cubic diamond (carbon), O-Mg pair (O$_\text{C}$–Mg$_\text{C}$), q = -2, point group Cs by RPBE at r2SCAN's lattice -> average O–C bond length over 2 bonds to the defect O 1.382 angstrom